With r2SCAN meta-GGA, we obtain for tetragonal Co4Rh (No. 87) a mean E_vac for a set of vacancies of 1.55 eV.

Experiment gives CdTiO3 (phase not stated) a bulk modulus of 214 GPa. Calculations on ilmenite CdTiO3 (No. 148) with r2SCAN meta-GGA yield a bulk elastic modulus of 171 GPa.

With r2SCAN meta-GGA, we obtain for trigonal Sc6O (No. 162) a maximum magnetic moment on an individual atom of 0.19 Bohr magnetons, a magnetization of 0.00 T, a magnitude of the spin polarization at the Fermi level of 0.00 % and a min(E_non-FM) − EFM of -4.5 meV per magnetic atom.

With HSE06+D3, we obtain for AgCuZnGeTe4 (I-4) a volume per atom of 27.6 Å3/atom.

Calculations on Ag8Hg7CrSb8Se16 (P1) with r2SCAN+rVV10 yield a formation energy of -0.12 eV/atom.

Calculations on monoclinic Rb3SmF6 (No. 14) with r2SCAN+rVV10 yield a mass density of 4.12 g/cm3 and a formation energy with respect to competing phases of 45 meV per atom.

Calculations on a (10-3)-oriented monoclinic ZrTe2S surface (No. 11) with rev-vdW-DF2 yield an electron work function of 4.87 eV.

With G0W0 with spin-orbit coupling, we obtain for orthorhombic Pb2MgO5 (No. 63) a computed band gap Eg of 1.56 eV.

Calculations on triclinic Sc3Ni2 (No. 2) with r2SCAN meta-GGA yield a computed band gap Eg of 0.00 eV.

With HSE06 hybrid DFT, we obtain for monoclinic Ca2LaFe2GaO8 (No. 6) a computed band gap Eg of 3.52 eV.

Calculations on orthorhombic Y5In2O (No. 62) with r2SCAN meta-GGA yield a bulk elastic modulus of 62 GPa.

With r2SCAN+rVV10, we obtain for rhombohedral BaIr (No. 166) an interlayer sliding barrier of 0.11 meV/Å² and a barrier height for layer gliding (at the higher-barrier gap where there are two) of 0.11 meV/Å².

Calculations on orthorhombic MnB2O4 (No. 60) with r2SCAN+U yield a bulk elastic modulus of 77 GPa.

Calculations on a (201)-oriented orthorhombic CuAsTe surface (No. 62) with r2SCAN meta-GGA yield a γ_surf of 0.43 J/m².

Calculations on orthorhombic MgZn2S3 (No. 36) with r2SCAN meta-GGA yield a shallow-donor binding energy in the hydrogenic effective-mass approximation of 59.5 meV, a donor Bohr radius of 15.8 Å and a static relative permittivity εr screening a point charge of 7.7.

Calculations on monoclinic ZnSnF4 (No. 5) with G0W0 from r2SCAN (with r2SCAN's spin-orbit coupling added) yield a computed direct QP gap (G₀W₀+SOC) of 6.04 eV and a lowest direct bandgap relative to the fundamental bandgap (one-shot GW with spin-orbit interaction) of 0.00 eV.